Computed values

We ran r2SCAN on Re$_{4}$PrSi$_{2}$ (#65) and found that its volume is 17.2 Å³ per atom.
When RbCs$_{4}$H$_{5}$ (#166) is calculated with r2SCAN+rVV10, the volume is 30.1 Å³ per atom.
When PtCo$_{2}$Se$_{6}$ (#12) is calculated with r2SCAN+rVV10, the volume is 19.8 Å³ per atom.
When ZrNp$_{2}$Rb$_{2}$S$_{6}$ (#12) is calculated with r2SCAN+rVV10, the volume is 29.1 Å³ per atom.
When Sc3Rh3Ge2Si (P-62m) is calculated with r2SCAN, the volume is 16.1 Å³ per atom.
We ran r2SCAN on AlYLa (#107) and found that its volume is 29.3 Å³ per atom.
When Fe$_{2}$TaB$_{2}$ (#139) is calculated with r2SCAN, the volume is 10.0 Å³ per atom.
We ran r2SCAN+U on FeAuO4 (I41md) and found that its volume is 10.9 Å³ per atom.
We ran r2SCAN on TaNb4Mn5 (P4/mmm) and found that its volume is 14.2 Å³ per atom.
We ran r2SCAN on MnVSi (#189) and found that its volume is 12.8 Å³ per atom.
We ran r2SCAN+U on SrFe(AsO4)2 (C2/m) and found that its volume is 13.3 Å³ per atom.
When CoLuH$_{3}$ (#63) is calculated with r2SCAN, the volume is 8.6 Å³ per atom.
We ran r2SCAN on Y4RuCu (C2/c) and found that its volume is 25.5 Å³ per atom.
When ThAgTlCl$_{6}$ (#163) is calculated with r2SCAN+rVV10, the volume is 31.8 Å³ per atom.
When C$_{14}$H$_{12}$N$_{4}$O$_{3}$S (#4) is calculated with r2SCAN+rVV10, the volume is 9.4 Å³ per atom.
When CuRh$_{2}$MgBa$_{4}$ (#187) is calculated with r2SCAN+rVV10, the volume is 36.8 Å³ per atom.
We ran r2SCAN on Al$_{2}$Au$_{2}$Sr (#139) and found that its volume is 21.5 Å³ per atom.
When IrYLa (#12) is calculated with r2SCAN, the volume is 26.9 Å³ per atom.
We ran r2SCAN on RhFe$_{2}$Si (#99) and found that its volume is 12.0 Å³ per atom.
When GaOsSc$_{2}$ (#123) is calculated with r2SCAN, the volume is 17.6 Å³ per atom.
When FeCa$_{2}$O$_{4}$ (#142) is calculated with r2SCAN+U, the volume is 11.9 Å³ per atom.
We ran r2SCAN on AgPt$_{5}$Mg$_{6}$ (#10) and found that its volume is 15.8 Å³ per atom.
When Zn$_{7}$Ag$_{6}$ (#166) is calculated with r2SCAN, the volume is 15.4 Å³ per atom.
We ran r2SCAN+U+rVV10 on AcFe2Cl8 (P-1) and found that its volume is 26.9 Å³ per atom.
We ran r2SCAN on Pr2O2BrCl (P4mm) and found that its volume is 20.2 Å³ per atom.
We ran r2SCAN on Mg3IrZn8 (R3m) and found that its volume is 14.9 Å³ per atom.
When C$_{17}$H$_{11}$NO$_{4}$ (#2) is calculated with r2SCAN+rVV10, the volume is 9.2 Å³ per atom.
We ran r2SCAN+rVV10 on Cs4La3USe8 (R-3m) and found that its volume is 35.4 Å³ per atom.
When La8Sn5Bi (I-4) is calculated with r2SCAN, the volume is 34.1 Å³ per atom.
We ran r2SCAN on KPaTiO5 (C2/c) and found that its volume is 16.8 Å³ per atom.
We ran r2SCAN on NiHf$_{2}$Si$_{2}$ (#127) and found that its volume is 15.5 Å³ per atom.
We ran r2SCAN on Co$_{5}$HfSc$_{2}$B$_{2}$ (#127) and found that its volume is 12.0 Å³ per atom.